First-principles data

wurtzite GaN (P63mc), interstitial Ir, charge +2, spin 1/2, about Cs symmetry, nucleus: Ga with 4 N at 1.92 to 1.96 Å, 5.45 Å from the atom with the most spin by DD-PBE0 on HSE06 geometries (remark: this charge is never the stable one) → C_Q(⁶⁹Ga) -10.1 MHz, atomic spin population (Voronoi partitioning) 0.003 electrons